Computed values

Task: estimate the GAM result for trigonal Ga<sub>2</sub>AlAs<sub>2</sub>Bi [P3m1].
Answer: lowest optical phonon frequency at Γ (imaginary shown as negative) 29.63 cm⁻¹

Q: What does PBEsol give for orthorhombic HfMoTa<sub>2</sub>Si<sub>4</sub> [Pmmm]?
A: The lowest optical phonon frequency at Γ (imaginary shown as negative) is -95.40 cm⁻¹.

Task: estimate the HSE06 result for VNi2Al [P4/mmm] (+2% biaxial strain in the (001) plane).
Answer: lowest optical phonon frequency at Γ (imaginary shown as negative) 166.7 cm⁻¹

Task: estimate the PBEsol result for rhombohedral RbNCO [R3m] (constrained to the KNCO lattice).
Answer: lowest optical phonon frequency at Γ (imaginary shown as negative) 145.3 cm⁻¹, relative permittivity ε<sub>r</sub> (electronic contribution, averaged over directions) 2.240, static refractive index n(0) averaged over directions 1.497 and birefringence Δn (n<sub>e</sub> − n<sub>o</sub>) 0.244

Task: estimate the SevenNet-l3i5+D3(BJ) (machine-learned potential) result for monoclinic CCl<sub>3</sub>F<sub>3</sub>Si [C2/m] (at 2 gigapascals).
Answer: lowest optical phonon frequency at Γ (imaginary shown as negative) 19.36 cm⁻¹

Task: estimate the SevenNet-l3i5 (machine-learned potential) result for PdTl6 [P4/mmm].
Answer: lowest optical phonon frequency at Γ (imaginary shown as negative) 15.89 cm⁻¹

Task: estimate the PET-OMat-S (machine-learned potential) result for tetragonal Nb<sub>2</sub>Ir<sub>3</sub> [I4/mmm].
Answer: lowest optical phonon frequency at Γ (imaginary shown as negative) 81.75 cm⁻¹

Q: What does PET-OMat-S (machine-learned potential) give for Mo6Al7 [R-3m]?
A: The lowest optical phonon frequency at Γ (imaginary shown as negative) is 105.3 cm⁻¹.

Q: What does PET-OMat-S (machine-learned potential) give for trigonal Ti<sub>5</sub>Ag<sub>3</sub>Ga<sub>2</sub> [P3m1]?
A: The lowest optical phonon frequency at Γ (imaginary shown as negative) is 29.34 cm⁻¹.

Task: estimate the PET-OMAD-S (machine-learned potential) result for trigonal Li<sub>2</sub>Ta<sub>2</sub>Se<sub>3</sub>S [P3m1].
Answer: lowest optical phonon frequency at Γ (imaginary shown as negative) 38.27 cm⁻¹

Q: What does PBEsol give for hexagonal Mo<sub>4</sub>AuGeC<sub>2</sub> [P-6m2]?
A: The lowest optical phonon frequency at Γ (imaginary shown as negative) is 62.38 cm⁻¹.

Task: estimate the PBEsol result for rhombohedral CdMgSeTe [R3m].
Answer: lowest optical phonon frequency at Γ (imaginary shown as negative) 37.81 cm⁻¹

Task: estimate the PBEsol result for trigonal AlBN<sub>2</sub> [P3m1] ((0001) in-plane biaxial strain of -0.75%).
Answer: lowest optical phonon frequency at Γ (imaginary shown as negative) 301.1 cm⁻¹, relative permittivity ε<sub>r</sub> (electronic contribution, averaged over directions) 4.938, static refractive index n(0) averaged over directions 2.222 and birefringence Δn (n<sub>e</sub> − n<sub>o</sub>) 0.019

Task: estimate the PET-OMat-S (machine-learned potential) result for trigonal LiScSe<sub>2</sub> [P3m1].
Answer: lowest optical phonon frequency at Γ (imaginary shown as negative) 103.0 cm⁻¹

Task: estimate the HISS result for BaAuP [I-4m2].
Answer: lowest optical phonon frequency at Γ (imaginary shown as negative) 47.86 cm⁻¹

Task: estimate the PET-OMat-S (machine-learned potential) result for tetragonal FeCo<sub>4</sub>In<sub>5</sub> [P4/mmm].
Answer: lowest optical phonon frequency at Γ (imaginary shown as negative) 52.51 cm⁻¹

Q: What does MACE-MPA-0 (machine-learned potential) give for cubic NaCaCoH<sub>6</sub> [F-43m]?
A: The lowest optical phonon frequency at Γ (imaginary shown as negative) is 170.1 cm⁻¹.

Task: estimate the MACE-MPA-0 (machine-learned potential) result for trigonal Cd<sub>3</sub>Hg<sub>2</sub>ZnTe<sub>6</sub> [P3m1].
Answer: lowest optical phonon frequency at Γ (imaginary shown as negative) 16.54 cm⁻¹

Task: estimate the PET-MAD-S 1.6 (machine-learned potential) result for orthorhombic TiNbRh<sub>6</sub>Pb<sub>4</sub> [Cmmm] (remark: doubtful: it relaxed to a cell whose proportions differ from the given one's by over 8%).
Answer: lowest optical phonon frequency at Γ (imaginary shown as negative) 22.24 cm⁻¹

Task: estimate the PET-OMat-S (machine-learned potential) result for cubic ZrIrCuIn [F-43m].
Answer: lowest optical phonon frequency at Γ (imaginary shown as negative) 81.67 cm⁻¹

Task: estimate the SevenNet-l3i5 (machine-learned potential) result for tetragonal Sr<sub>4</sub>PbS<sub>5</sub> [I4/mmm].
Answer: lowest optical phonon frequency at Γ (imaginary shown as negative) 27.78 cm⁻¹

Task: estimate the PBEsol result for Fe3Ir [P4/mmm].
Answer: lowest optical phonon frequency at Γ (imaginary shown as negative) 134.6 cm⁻¹

Task: estimate the MACE-MPA-0 (machine-learned potential) result for triclinic Rh<sub>4</sub>Pt<sub>6</sub>Ni<sub>2</sub>CuAu<sub>3</sub> [P1].
Answer: lowest optical phonon frequency at Γ (imaginary shown as negative) 55.64 cm⁻¹

Q: What does PET-OMat-S (machine-learned potential) give for rhombohedral Sn<sub>2</sub>Ge<sub>3</sub> [R3m]?
A: The lowest optical phonon frequency at Γ (imaginary shown as negative) is 31.52 cm⁻¹.

Task: estimate the PET-MAD-S 1.6 (machine-learned potential) result for InAl5P2As4 [Cm].
Answer: lowest optical phonon frequency at Γ (imaginary shown as negative) 58.36 cm⁻¹

Task: estimate the SevenNet-l3i5 (machine-learned potential) result for Zr6FeZn5 [Immm].
Answer: lowest optical phonon frequency at Γ (imaginary shown as negative) -46.55 cm⁻¹

Task: estimate the PET-OMat-S (machine-learned potential) result for CaRhCoP2 [I-4m2].
Answer: lowest optical phonon frequency at Γ (imaginary shown as negative) 135.4 cm⁻¹

Q: What does PBEsol give for hexagonal Sn<sub>4</sub>B<sub>2</sub>TeSe [P-6m2]?
A: The lowest optical phonon frequency at Γ (imaginary shown as negative) is 41.38 cm⁻¹.

Task: estimate the PET-OMat-S (machine-learned potential) result for trigonal NiAgAu<sub>2</sub>In<sub>2</sub> [P3m1].
Answer: lowest optical phonon frequency at Γ (imaginary shown as negative) 24.89 cm⁻¹

Task: estimate the rVV10 result for tetragonal CClN [I4mm] (at 4 gigapascals).
Answer: lowest optical phonon frequency at Γ (imaginary shown as negative) 197.2 cm⁻¹

Q: What does PET-OMat-S (machine-learned potential) give for cubic ReNiSn [F-43m]?
A: The lowest optical phonon frequency at Γ (imaginary shown as negative) is 141.2 cm⁻¹.

Task: estimate the MACE-MPA-0 (machine-learned potential) result for orthorhombic Ti<sub>5</sub>Cu<sub>6</sub>Al [Immm].
Answer: lowest optical phonon frequency at Γ (imaginary shown as negative) 61.97 cm⁻¹